Calculated properties

cubic SiP2
functional: r2SCAN+D3(BJ)-ATM+SOC
density of states within about 0.4 eV of the Fermi level: 0.103 states/eV per atom

MgZn2In2O6 (R3m), (11-20) plane strained biaxially by +2%
functional: GGA-PBEsol
remark: doubtful
static permittivity: 14.0

Nb3Pd (Pm-3n)
functional: HSE06
remark: doubtful: it includes the strain energy of another functional's geometry
energy of formation: -0.20 eV per atom

Zr3Ga (P6_3/mmc)
functional: HSE06
remark: without LO-TO splitting
top optical phonon: 233 cm⁻¹

Ca2ScTaO6 (P4/mmm)
functional: HSE06+BSE
refractive index at 589 nm with excitons: 2.226

γ-TiCu (P4/nmm), (110) plane strained biaxially by +3%
functional: GGA-PBEsol
remark: without LO-TO splitting
top optical phonon: 294 cm⁻¹

Al2ZnSnN4 (Pm), constrained to the Sc2ZnSnN4 lattice
functional: HSEsol
theoretical smallest direct gap: 1.643 eV

TaRh3 (P6_3/mmc)
functional: HSE06
lowest optical phonon at the zone centre (negative if imaginary): 105.7 cm⁻¹